Computed values

According to HSE06+D3(BJ), C₂As₂F₁₂N₂Te₄ (space group P2₁/c, no. 14) has a calculated band gap of 2.1 eV. According to MVS, BaMn₂PSb (space group I4mm, no. 107) (AFM, alternating (001) planes) has a calculated band gap of 0.0 eV.